Calculated properties

| Formula | Space group | Method | Result |
|---|---|---|---|
| BaEr2S4 | Pnma | r²SCAN | electron Frohlich coupling 1.59; electron polaron binding 58 meV; electron polaron mass 0.67 m_e; hole Frohlich coupling 2.33; hole polaron binding 87 meV; hole polaron mass 1.8 m_e |
| SrHfF6 | P21/c | r²SCAN | electron Frohlich coupling 5.15; electron polaron binding 229 meV; electron polaron mass 2.8 m_e; mean longitudinal polar phonon 41 meV |